## ordered PbS0.6Te0.4 (I4/mmm), (110) plane strained biaxially by +1.5%
rev-vdW-DF2 results
energy relative to the unstrained cell: 4.999 meV/atom
mean in-plane stress, positive in tension: 1.641 GPa

## magnesium cobalt phosphide (Mg5Co9P7) (P-6), uniaxial strain ∥ [0001]: +2%, transverse dimensions constant
DFT (LDA) results
calculated band gap: 0.0 eV

## Zr2N2ClBr (Pmm2)
LDA (VWN) results
calculated smallest direct gap: 1.742 eV

## Co4MgGe (P-6m2), at 15 GPa
DFT-PBE results
change in volume: -8.140 %

## ordered Hf0.5Zr0.5O2 (Cmmm)
r2SCAN+D3(BJ)-ATM results
shear modulus (Hill average): 103.5 GPa
Young's modulus (Hill average): 269.0 GPa
energy relative to the Pmmn structure: 24.91 meV/atom
Poisson's ratio (Hill average): 0.299
longitudinal speed of sound in a polycrystal: 7.032 km/s

## iron antimonide (Fe2Sb) (P4/nmm), keeping the Fe2As lattice
DFT-PBEsol results
density of states within about 0.2 eV of the Fermi level: 0.943 states/eV per atom
spin polarisation near the Fermi level: -28.22 %
largest spin moment on one atom: 1.633 μB

## ordered Sn0.125Ge0.875 (P-43m)
DFT-PBEsol results
formation energy: 0.0 eV per atom

## rocksalt zirconium(III) nitride (Fm-3m), (001) plane strained biaxially by +3%
DFT (LDA) results
density of states within about 0.2 eV of the Fermi level: 0.331 states/eV per atom
mean Fermi velocity: 10.05 10⁵ m/s
energy relative to the unstrained cell: 39.06 meV/atom
mean in-plane stress, positive in tension: 16.86 GPa

## cobalt nickel silicide (CoNi4Si10) (I4/m)
DFT (LDA) results
density of states within about 0.4 eV of the Fermi level: 0.232 states/eV per atom

## barium cadmium tin hydride (Ba2CdSnH8) (P4mm), (001) plane strained biaxially by -1%
PBE+D3(BJ) results
lattice constant a: 4.101 Å
lattice constant c: 10.26 Å
density: 4.944 g/cm³
mean distance to the nearest neighbour: 2.194 Å
shortest distance from Ba to its first shell of neighbours: 2.546 Å
longest distance from Ba to its first shell of neighbours: 2.981 Å

## intermetallic Ti3Ni3Al2 (Pm), (001) plane strained biaxially by +1%
SevenNet-0 (machine-learned potential) results
volume: 14 Å³ per atom

## intermetallic Au2CuSn3 (C2/m), (001) plane strained biaxially by +1.5%
DFT-PBE results
volume: 23 Å³ per atom